formula & symmetry & case & theory & remark & result \\
\hline
NbSb$_2$ & Immm & - & LDA & - & DOS within ~0.2 eV of E$_F$ 0.959 states/eV per atom \\
PbSn$_3$Si$_2$ & Imm2 & (100) biaxial strain, ε = +3.6% & TPSS & - & DOS within ~0.2 eV of E$_F$ 0.166 states/eV per atom \\
AlSc$_3$C & P6$_3$/mmc & - & rev-vdW-DF2 & - & volume 18.3 Å^3/atom \\
PtSnS$_2$Te$_2$ & P3m1 & (0001) biaxial strain, ε = +2% & rVV10 & - & min. optical phonon freq. at Γ (imag. as negative) 26.10 cm-1 \\
Y$_3$LaCa$_3$O$_9$ & R3 & - & PBEsol & - & ε$_s$ 18.2 \\
PbGe2SeTe2 & P3m1 & - & r²SCAN+rVV10 & - & calculated direct band gap 0.855 eV \\
Mg$_2$SrSb$_2$O$_8$ & R$\bar{3}$ & - & r²SCAN+D3(BJ) & - & conduction-band effective mass 0.38 m0 \\
Sc2ZnTiO6 & R-3 & - & r²SCAN+D3(BJ)-ATM & without LO-TO splitting & highest Γ-point phonon frequency 719 cm-1 \\